Calculated properties

At the GGA-PBEsol level, LaAu3Cu2 (P6/mmm, No. 191) (remark: without LO-TO splitting) shows a highest-frequency Γ mode without LO–TO splitting of 228 cm⁻¹.
At the GGA-PBEsol level, MgSnTe2 (R-3m) (at 1.5 GPa) (remark: without LO-TO splitting) shows a highest-frequency Γ mode without LO–TO splitting of 253 cm⁻¹.
At the SevenNet-0 (machine-learned potential) level, BaVNiP2 (I-4m2, No. 119) (-0.8% biaxial strain parallel to (110)) (remark: without LO-TO splitting) shows a highest-frequency Γ mode without LO–TO splitting of 325 cm⁻¹.
According to r²SCAN, Ca4Pd4LiZn (C2/m, No. 12) (remark: without LO-TO splitting) has a highest-frequency Γ mode without LO–TO splitting of 368 cm⁻¹.
According to HSE06, AuZn5 (P-62m) (remark: without LO-TO splitting) has a highest-frequency Γ mode without LO–TO splitting of 200 cm⁻¹.
According to HSE06, ZrNbMoPd (F-43m) (remark: without LO-TO splitting) has a highest-frequency Γ mode without LO–TO splitting of 208 cm⁻¹.
According to GAM, Pb4SnS4Se (R-3m, No. 166) (remark: without LO-TO splitting) has a highest-frequency Γ mode without LO–TO splitting of 215 cm⁻¹.
At the GGA-PBEsol level, Ba2SrCaS4 (P2/m, No. 10) (+2.25% axial strain in the [100] direction) (remark: without LO-TO splitting) shows a highest-frequency Γ mode without LO–TO splitting of 245 cm⁻¹.
At the PET-OMat-S (machine-learned potential) level, TaNbCN (Pmma, No. 51) (remark: without LO-TO splitting) shows a highest-frequency Γ mode without LO–TO splitting of 746 cm⁻¹.
According to GGA-PBEsol, Au2In2PbSb (R3m, No. 160) (remark: without LO-TO splitting) has a highest-frequency Γ mode without LO–TO splitting of 127 cm⁻¹.
According to PET-OMat-S (machine-learned potential), ordered Ta0.25Nb0.75Mo (Pmmm, No. 47) (remark: without LO-TO splitting) has a highest-frequency Γ mode without LO–TO splitting of 247 cm⁻¹.
According to GGA-PBEsol, AcLaTl2Se2S2 (P2/m, No. 10) (+0.75% shear, axes [010] and [100]) (remark: without LO-TO splitting) has a highest-frequency Γ mode without LO–TO splitting of 223 cm⁻¹.